{"compound": "NaZrO5P", "space_group": "No. 15", "method": "r2SCAN", "hole mass parallel to the c-axis [mₑ]": 0.30}
{"compound": "AlSiP", "space_group": "R3m", "method": "r2SCAN", "ab-plane hole mass [mₑ]": 0.42, "hole mass parallel to the c-axis [mₑ]": 1.8}